Computed values

optB88-vdW//r2SCAN+rVV10 gives the reaction Mo(CO)6 → Mo(CO)5* + CO* at a full inhibitor layer of trimethoxy(phenyl)silane (bound by SiPh(OMe)3 → SiC9H13O3* + ½ H2; 1.3 per nm²), less one molecule per cell, on clean Mo(110) (A = 1.54 nm² per cell) (remark: not checked against measurements) a reaction energy (from the separated reactants to the adsorbed products) of -5.53 eV.
RPBE//rev-vdW-DF2 predicts that the reaction CH3NC(CH3)NCH2* + O* → CH3NC(CH3)NCH* + OH* on Ru(10-11) (remark: not checked against measurements) has a reaction energy (each species adsorbed separately) of 0.06 eV.